Computed values

Q: What does transition-state theory on rev-vdW-DF2//r2SCAN+rVV10 give for the etch step *Hf + *OH + HBr(g) → *Hf-Br + H2O(g) (HBr turning OH into H2O) on aminated monoclinic HfO2(001), with 3.8 bridging NH2 and 3.8 bridging OH per nm² (1.06 nm² cell) (remark: not checked against measurements; a lower path may exist; the products lie above the transition state; the surface is metastable, as it has a lower form)?
A: The log10 of the rate of crossing the barrier in s⁻¹ (from the gas at 1 Torr, per free site, 250 °C) is 4.0, the log10 of the rate of crossing the barrier in s⁻¹ (from the gas at 1 Torr, per free site, 600 °C) is 3.4, the log10 of the rate constant of crossing the barrier in s⁻¹ (from the adsorbed state, 25 °C) is 11.1, the log10 of the rate constant of crossing the barrier in s⁻¹ (from the adsorbed state, 250 °C) is 11.6 and the log10 of the rate constant of crossing the barrier in s⁻¹ (from the adsorbed state, 600 °C) is 11.9.